At the r²SCAN level, a Ga atom occupying a Si lattice site (GaSi) in B20 nickel monosilicide (P2₁3, cubic) (Ga doping level: 12.5%) shows a near-Fermi-level density of states (DOS, window half-width ≈ 0.4 eV) of 0.298 states/eV per atom.